crystal  theory  remark  static relative permittivity ε_r
melt-quenched amorphous HfO2/GeO2-doped ZrO2 (11 mol% HfO2 and 8 mol% GeO2)  r2SCAN meta-GGA  a learned potential made the glass  22.2
melt-quenched amorphous In2O3-SiO2-SnO2 (molar ratio 41.8:31.2:27)  r2SCAN meta-GGA  a learned potential made the glass  14.3
melt-quenched amorphous HfO2-Ta2O5-La2O3 (molar ratio 70.1:24:5.8)  r2SCAN meta-GGA  a learned potential made the glass  20.8
amorphous Hf51Al38La11 oxide  r2SCAN meta-GGA  a learned potential made the glass  15.3
amorphous Zr92Hf8 oxide  r2SCAN meta-GGA  a learned potential made the glass  24.8
melt-quenched amorphous ZnO-In2O3-WO3 (molar ratio 70.6:17.6:11.8)  r2SCAN meta-GGA  a learned potential made the glass  16.1
melt-quenched amorphous Se64Si21Te10Ge5  r2SCAN meta-GGA  a learned potential made the glass  7.25
melt-quenched amorphous In2O3-GeO2-ZnO-SnO2 (molar ratio 46:26.3:20.4:7.3)  r2SCAN meta-GGA  a learned potential made the glass  14.3